First-principles data

We ran r2SCAN meta-GGA on a complex of one oxygen vacancy and one added hydrogen atom near the boundary between an amorphous Al₂O₃ film and bixbyite-phase In₂O₃(001) (7.3 Å inside the bixbyite In₂O₃ layer, measured from interface 1) (remark: one site in one model; a metastable level in HSE06; the passivant doesn't stay bonded at the defect; the same calculation in HSE06 missed its lab check) and found that its transition level above valence band of bixbyite In2O3 (+2/+1) is 0.77 eV.